r2SCAN, from the optical spectrum predicts that Cu₉Zn₇Ga₂ [P3̄1m] has a plasma energy of the free electrons of 8.61 eV.

PBEsol, from the optical spectrum gives Ru2Ir [Cmcm] (wavelength: 633, thickness: 10) a plasma energy of the free electrons of 6.80 eV.

r2SCAN+rVV10, from the optical spectrum gives Li₂PdSn [F4̄3m] a plasma energy of the free electrons of 7.39 eV.

r2SCAN, from the optical spectrum gives La₃Th₄N₇ [R3] a plasma energy of the free electrons of 4.63 eV.